Q: What does HSE06+SOC give for electrons in La3Zn2Sb3O14 (R-3m)?
A: The Seebeck coefficient at 600 K (doping 1e+18 per cm³) is -456 μV/K, the Seebeck coefficient at 600 K (doping 1e+19 per cm³) is -262 μV/K and the Seebeck coefficient at 600 K (doping 1e+20 per cm³) is -99 μV/K.

Task: estimate the HSE06+SOC result for hole transport in wurtz-stannite Li<sub>2</sub>CdSiS<sub>4</sub>.
Answer: Seebeck coefficient at 600 K (doping 1e+18 per cm³) 699 μV/K, Seebeck coefficient at 600 K (doping 1e+19 per cm³) 501 μV/K, Seebeck coefficient at 600 K (doping 1e+20 per cm³) 304 μV/K and Seebeck coefficient at 600 K (doping 1e+21 per cm³) 121 μV/K

Task: estimate the HSE06+SOC result for hole transport in orthorhombic Li<sub>2</sub>Ga<sub>2</sub>GeS<sub>6</sub> (Fdd2).
Answer: Seebeck coefficient at 600 K (doping 1e+18 per cm³) 661 μV/K, Seebeck coefficient at 600 K (doping 1e+19 per cm³) 464 μV/K, Seebeck coefficient at 600 K (doping 1e+20 per cm³) 275 μV/K and Seebeck coefficient at 600 K (doping 1e+21 per cm³) 122 μV/K

Task: estimate the r2SCAN+SOC result for hole transport in tetragonal Ag<sub>4</sub>HfTe<sub>4</sub> (I-42m).
Answer: Seebeck coefficient at 600 K (doping 1e+18 per cm³) 642 μV/K, Seebeck coefficient at 600 K (doping 1e+19 per cm³) 445 μV/K, Seebeck coefficient at 600 K (doping 1e+20 per cm³) 257 μV/K and Seebeck coefficient at 600 K (doping 1e+21 per cm³) 115 μV/K